Calculated properties

At the detailed balance with unit sticking on rev-vdW-DF2 level, adsorbed C2H4 on Cu(111) (remark: this method missed its lab check on binding energies) shows a common logarithm of the desorption rate coefficient k_des in s⁻¹ at 200 °C of 11.6, a common logarithm of the desorption rate coefficient k_des in s⁻¹ at 300 °C of 12.2 and a common logarithm of the desorption rate coefficient k_des in s⁻¹ at 400 °C of 12.6. At the detailed balance with unit sticking on r2SCAN+rVV10//rev-vdW-DF2 level, CH3Cl adsorbed on Ru(0001) (remark: the same calculation in rev-vdW-DF2 missed its lab check on binding energies) shows a common logarithm of the desorption rate coefficient k_des in s⁻¹ at 200 °C of 7.2, a common logarithm of the desorption rate coefficient k_des in s⁻¹ at 300 °C of 8.5 and a common logarithm of the desorption rate coefficient k_des in s⁻¹ at 400 °C of 9.4. At the detailed balance with unit sticking on optB88-vdW//rev-vdW-DF2 level, CH3CH(CH3)CH3/t-WSi2(112) (Si-terminated) (remark: the same calculation in rev-vdW-DF2 missed its lab check on binding energies) shows a common logarithm of the desorption rate coefficient k_des in s⁻¹ at 200 °C of 10.5, a common logarithm of the desorption rate coefficient k_des in s⁻¹ at 300 °C of 11.2 and a common logarithm of the desorption rate coefficient k_des in s⁻¹ at 400 °C of 11.7. At the detailed balance with unit sticking on RPBE//rev-vdW-DF2 level, PF3 adsorbed on Si-terminated MnP-type RhSi(011) (axes b < a < c) (remark: the same calculation in rev-vdW-DF2 missed its lab check on binding energies) shows a common logarithm of the desorption rate coefficient k_des in s⁻¹ at 200 °C of 11.2, a common logarithm of the desorption rate coefficient k_des in s⁻¹ at 300 °C of 12.0 and a common logarithm of the desorption rate coefficient k_des in s⁻¹ at 400 °C of 12.6.